Calculated properties

crystal; case; theory; remark; result
freestanding nanosheet of polar Pmn2_1-phase HfO2 with (011) faces and 5 cation layers; indexed with a = 3.4 Å, b = 5.1 Å, c = 3.8 Å, 2 × (O → NH) per 43 Å² on each surface; r2SCAN+rVV10; "not checked against measurements; it may have no barrier to the lower form; only metastable"; "mean nearest-neighbor cation–anion distance in cation layer 1 from the polarization's positive face 2.126 angstrom; mean nearest-neighbor cation–anion distance in cation layer 2 from the polarization's positive face 2.119 angstrom; mean nearest-neighbor cation–anion distance in cation layer 3 from the polarization's positive face 2.109 angstrom; mean nearest-neighbor cation–anion distance in cation layer 4 from the polarization's positive face 2.107 angstrom; mean nearest-neighbor cation–anion distance in cation layer 5 from the polarization's positive face 2.110 angstrom"
antipolar o-Hf0.5Zr0.5O2 (210) film (Pbca, freestanding, 8 cation layers thick); indices based on a 10.0 × 5.2 × 5.1 Å unit cell, layered Hf/Zr ordering, 6 adsorbed H2O per face, 73 Å² surface cell; r2SCAN+rVV10; "not checked against measurements; sensitive to the arrangement of H"; "average nearest-neighbour bond length in cation plane 1 starting from the higher-vacuum-level face 2.140 angstrom; average nearest-neighbour bond length in cation plane 2 starting from the higher-vacuum-level face 2.138 angstrom; average nearest-neighbour bond length in cation plane 3 starting from the higher-vacuum-level face 2.142 angstrom; average nearest-neighbour bond length in cation plane 4 starting from the higher-vacuum-level face 2.141 angstrom; average nearest-neighbour bond length in cation plane 5 starting from the higher-vacuum-level face 2.142 angstrom; average nearest-neighbour bond length in cation plane 6 starting from the higher-vacuum-level face 2.141 angstrom"